DFT results

Calculations on HBr on the clean zb-ZnS(110) surface (molecularly adsorbed at 0.82 per nm²) with r2SCAN+rVV10 (remark: at best metastable, as a reacted form is lower in r2SCAN+rVV10) yield a d_min(Br_ads-Zn_surf) of 2.79 Å and a largest-magnitude change in Br-H bond length on adsorption (signed) of 0.008 Å.